When MgSnF6 (space group R-3) is calculated with LDA (remark: doubtful: it includes the strain energy of another functional's geometry), the formation energy is -3.08 eV/atom.